{"compound": "Al2O3 (amorphous, bare surface)", "method": "r2SCAN on r2SCAN+rVV10 geometries", "remark": "one small patch, and a learned potential made the glass", "ion-clamped dielectric constant in the middle of a thin slab, in the out-of-plane direction": 2.8}